Simulation summary

- tetragonal TiBaN2 [I-42d]: GGA-PBEsol (remark: without LO-TO splitting) highest Γ-point phonon frequency 842 cm⁻¹